First-principles data

monoclinic HfO$_2$ (space group P2$_1$/c), V$_{O}$–Nb$_{Hf}$ complex, charge 0, spin 1/2, on the O site with 4 Hf at a mean 2.20 Å, about C1 symmetry, nucleus: Hf with 7 O at 2.04 to 2.24 Å, 3.4 Å from the atom with the most spin; DD-PBE0 on HSE06 geometries; ∫(ρ↑ − ρ↓) dV over the atom's Voronoi cell 0.005 electrons
zinc-blende Si$_{0.5}$Ge$_{0.5}$, Hg$_{Si}$ center, an ordered alloy, charge -1, spin 1/2, about Cs symmetry, nucleus: Ge with 3 Si at 2.36 to 2.39 Å and 1 Hg at 2.51 Å, 4.1 Å from the atom with the most spin, mean of 2 alike; DD-PBE0 on HSE06 geometries (remark: sensitive to the k-mesh); ∫(ρ↑ − ρ↓) dV over the atom's Voronoi cell 0.036 electrons
Ge, Ag$_{Ge}$ center, at the measured lattice, charge -2, spin 1/2, about Cs symmetry, nucleus: Ge with 3 Ge at 2.43 to 2.45 Å and 1 Ag at 2.48 Å, with the most spin; DD-PBE0 on HSE06 geometries (remark: probably depends on the cell's size; sensitive to the k-mesh); ∫(ρ↑ − ρ↓) dV over the atom's Voronoi cell 0.188 electrons
Si, Se$_{Si}$–S$_{Si}$ complex, charge +1, spin 1/2, about C3v symmetry, nucleus: Si with 1 S at 2.29 Å and 3 Si at 2.33 to 2.36 Å, with the most spin, mean of 3 alike; PBEsol on HSE06 geometries (remark: probably depends on the cell's size; sensitive to the k-mesh); ∫(ρ↑ − ρ↓) dV over the atom's Voronoi cell 0.048 electrons